DFT results

W(110) (bare) against a-Si3N4 terminated by NH2 at 4.3 per nm² and NH at 4.3 per nm², initial uptake of Mo(CO)6 after the inhibitor hexafluoroacetylacetone (enol) (100 Pa; a full layer wherever it stays), at 10 Pa precursor by transition-state theory on rev-vdW-DF2//r2SCAN+rVV10 (no better than guessing on published processes) (remark: this method missed its lab check on sticking probabilities; first steps on ideal surfaces, not a film's selectivity; one patch of a glass that a learned potential made; the slab has a lower form; this approach missed its lab check on selectivity; uptake on W(110) is rough) => log10 of the ratio of the uptake rate on W(110) to that on Si3N4 at 150 °C 9.8